With r2SCAN+rVV10, we obtain for monoclinic cesium tin chloride a highest phonon frequency of 287 cm-1, a highest longitudinal phonon frequency at gamma of 287 cm-1, a mean phonon frequency of 111 cm-1, a Debye temperature of the mean phonon frequency of 214 K, a widest phonon gap of 0 cm-1 and a zero point energy of 20.7 meV/atom.